At the DFT-PBEsol level, neutral nitrogen on the arsenic site (site 1 of 2) in InGa2N2As (space group P3m1) (48-atom host supercell, chemical potentials taken from the elemental phases) shows a formation energy of -0.92 eV.
At the AM05 level, the neutral carbon interstitial in ZrNb2N3 (space group R32) (48-atom host supercell, chemical potentials taken from the elemental phases) (remark: doubtful: it includes the strain energy of another functional's geometry) shows a formation energy of 4.42 eV.
At the TM level, a neutral missing zinc atom (site 3 of 4) in Ca3LaZn8 (space group P3) (36-atom host supercell, chemical potentials taken from the elemental phases) (remark: doubtful: it includes the strain energy of another functional's geometry) shows a formation energy of 1.18 eV.
At the DFT-PBEsol level, a neutral missing indium atom (site 2 of 8) in In8N5P3 (space group Pm) (32-atom host supercell, chemical potentials taken from the elemental phases) (remark: doubtful: a label or description may not fit the structure that was computed) shows a formation energy of 2.51 eV.
At the rMS-RPBEl level, a neutral missing aluminum atom in Ga3AlN2As2 (space group Pm) (32-atom host supercell, chemical potentials taken from the elemental phases) (remark: doubtful: it includes the strain energy of another functional's geometry) shows a formation energy of 1.10 eV.
At the DFT-PBEsol level, a neutral As vacancy in Fr2AsOF5 (space group I4mm) (36-atom cell, from the pure elements) shows a formation energy of 10.86 eV.
At the DFT-r2SCAN level, a neutral missing strontium atom in SrPdRhGe2 (space group I-4m2) (25-atom host supercell, chemical potentials taken from the elemental phases) shows a formation energy of 3.35 eV.
According to SevenNet-0 (machine-learned potential), a neutral Sc-on-Al antisite in LaScAl2 (space group Fm-3m) (32-atom cell, from the pure elements) has a formation energy of 0.81 eV.
According to DFT-r2SCAN, neutral calcium on the magnesium site in Ca4Mg3 (space group R-3) (28-atom simulation cell, Ca-rich chemical potentials) has a formation energy of 0.26 eV.
At the PET-MAD-S 1.6 (machine-learned potential) level, a neutral missing nitrogen atom (site 3 of 4) in Al3N2As (space group P3m1) (36-atom host supercell, chemical potentials taken from the elemental phases) shows a formation energy of 5.32 eV.
According to r²SCAN+D3(BJ)-ATM, neutral interstitial tantalum in TaTe3 (space group P21/m) (32-atom simulation cell, Ta-rich chemical potentials) (remark: doubtful: it includes the strain energy of another functional's geometry) has a formation energy of 1.16 eV.
At the DFT-r2SCAN level, neutral interstitial gold in AuCu2GaTe4 (space group I-42m) (32-atom host supercell, chemical potentials taken from the elemental phases) shows a formation energy of 0.35 eV.
According to DFT-r2SCAN, neutral aluminum on the manganese site in MnCu4ZnAl2 (space group P4/mmm) (32-atom host supercell, chemical potentials taken from the elemental phases) (remark: doubtful: it includes the strain energy of another functional's geometry) has a formation energy of 0.11 eV.
According to DFT-HSE06, neutral gallium on the aluminum site (8-fold site) in Au3GaAl2 (space group P21/m) (24-atom host supercell, chemical potentials taken from the elemental phases) (remark: doubtful: it includes the strain energy of another functional's geometry) has a formation energy of 0.39 eV.
According to DFT-PBEsol, a neutral Sn-on-Si antisite (site 5 of 5) in SnSi5C2Ge4 (space group P1) (24-atom cell, from the pure elements) (remark: doubtful: the cells may differ in a second way, such as a distortion that only some of them made, so their differences needn't come from the stated change) has a formation energy of 0.50 eV.
According to DFT-r2SCAN, a neutral missing iron atom (site 4 of 6) in MnFe14Zn (space group Cmmm) (32-atom host supercell, chemical potentials taken from the elemental phases) (remark: doubtful: the cell may not be fully relaxed) has a formation energy of 2.22 eV.